DFT results

We ran r²SCAN+rVV10 on the (100) surface plane of NaCl-type tin(II) selenide (SnSe-terminated, with SnSe beneath) and found that its surface energy is 0.3 J/m2. When Zn-site Mg neighboring a Zn vacancy in monoclinic IGZO in P2/m (an ordered alloy) is calculated with HSE (remark: the host may rearrange around Mg_Zn–v_Zn(+1); a lower state of Mg_Zn–v_Zn(+1) may be missing; the host may rearrange around v_Zn(+1); a lower state of v_Zn(+1) may be missing), the binding energy (positive if they attract) (Mg_Zn(0) + v_Zn(+1) → Mg_Zn–v_Zn(+1)) is 0.06 eV. We ran r²SCAN on the (101) surface plane of tetragonal Ni₂MnGa in I4/mmm (terminated by a half-occupied layer of Mn, with Ni beneath) and found that its outer atoms move out from slab middle (Mn) is -0.08 Å. We ran r²SCAN+rVV10 on the (0001) surface plane of hexagonal ordered W₀.₂₅Mo₀.₇₅Se₂ in P6̄m2 (Se-terminated, with Mo, Se, Se, Mo, Se, Se and Mo beneath, from the bulk band edges) and found that its ionization energy is 5.2 eV. We ran HSE on Tl-site Ba in monoclinic Rb₃Tl₂I₅ in C2/m and found that its transition level above valence band (+1/0) is 3.68 eV and its transition level below conduction band (+1/0) is 0.13 eV. When Ga-site Mg neighboring an O vacancy in monoclinic gallia is calculated with HSE, the binding energy (positive if they attract) (Fermi level at the host's own trapped hole's level) is 0.08 eV, the binding energy (positive if they attract) (Fermi level at mid-gap) is 0.79 eV, the binding energy (positive if they attract) (Fermi level at the conduction band's bottom) is 0.27 eV and the binding energy (positive if they attract) (between neutral defects) is 2.06 eV. We ran r²SCAN on the (100) surface plane of cubic Y₃Cu₃Sb₄ in I4̄3d (terminated by a half-occupied layer of Y₂Cu₂, with 2 Sb beneath) and found that its outer atoms move out from slab middle (Y) is -0.32 Å and its outer atoms move out from slab middle (Cu) is -0.36 Å. We ran HSE on a randomly mixed alloy of GeₓSn₁₋ₓS (x = 0.893) in Pnma and found that its calculated band gap with spin-orbit coupling is 1.71 eV, its calculated least direct gap is 1.74 eV and its calculated gap bowing is 0.04 eV. When the (110) surface plane of tetragonal Cd₂OS in I4̄2d (Cd-terminated, with OS beneath) is calculated with r²SCAN, the surface energy is 0.6 J/m2. We ran r²SCAN on the (100) surface of KNaEuNbO5 in P4/nmm (ending in 2 O over KNaEuNbO, from the bulk band edges) and found that its electron affinity is 3.2 eV. When the (110) surface plane of tetragonal Zr₄NbC₄ in I4/m (ZrC-terminated, with C beneath) is calculated with r²SCAN, the work function is 3.3 eV. When a neutral Cd vacancy in tetragonal ordered Hg₀.₂₅Cd₀.₇₅Te in P4̄m2 (site 2f at 0.5 0.5 0.25, Cd-rich) is calculated with r²SCAN+rVV10, the formation energy is 2.4 eV. We ran r²SCAN on the (0001) surface plane of Ta₄AlC₃ MAX phase (Al-terminated, with Ta beneath) and found that its work function is 4.2 eV. When the (010) surface of CaAgF3 in Pnma (ending in F over Ca, from the bulk band edges) is calculated with r²SCAN, the electron affinity is 3.1 eV. We ran r²SCAN with HSE06 band edges on O-site H in rutile titania (remark: further charges may be stable) and found that its emission width at 300 K (hole capture at charge 0) is 0.55 eV. When O-site Cl in orthorhombic Ca₂ZnO₃ in Cmc2₁ (site 8b at 0.15 0.18 0.51) is calculated with r²SCAN with HSE06 band edges (remark: further charges may be stable), the unpaired electrons (charge +1) is 0.00 and the unpaired electrons (charge 0) is 1. We ran r²SCAN on the (001) surface of ScPdGa2 in Cmcm (ending in Ga over ScPd) and found that its work function is 4.2 eV. When the (101̄) surface plane of monoclinic Y₆AsP₂Te₃ in C2/m (terminated by 3 Y, with AsP₂Te₃ beneath) is calculated with r²SCAN+rVV10, the tensile surface stress averaged over directions is 1.3 N/m. When O-site N neighboring Sn-site Nb in rutile stannic oxide is calculated with PBE0 (remark: N_O–Nb_Sn(+6) may not be converged; the host may rearrange around N_O–Nb_Sn(+6)), the transition level above valence band (+6/+1) is 1.04 eV. We ran r²SCAN on the (001) surface plane of monoclinic Sr₂CaTeO₆ in P2₁/c (terminated by 2 O, with CaTe beneath, from the bulk band edges) and found that its ionization energy is 5.9 eV. When O-site C neighboring the Cu interstitial in baddeleyite-type hafnium dioxide is calculated with r²SCAN (remark: C_O–Cu_i(+5) may not be converged; the host may rearrange around C_O–Cu_i(+4); a level of C_O–Cu_i may be missing), the transition level above valence band (+5/+4) is 1.73 eV. We ran r²SCAN on the (101) surface plane of tetragonal Mg₃Au₂Sn in P4/mmm (Au-terminated, with Mg beneath) and found that its work function is 4.0 eV. When the (101̄) surface plane of α-strontium metasilicate in C2/c (O-terminated, with Sr beneath, from the bulk band edges) is calculated with r²SCAN, the ionization energy is 7.2 eV. When Zn vacancy in Zn2SnO4 in P4122 (site 4a at 0 0.22 0) is calculated with r²SCAN with HSE06 band edges, the emission width at 300 K (electron capture at charge -1) is 0.58 eV.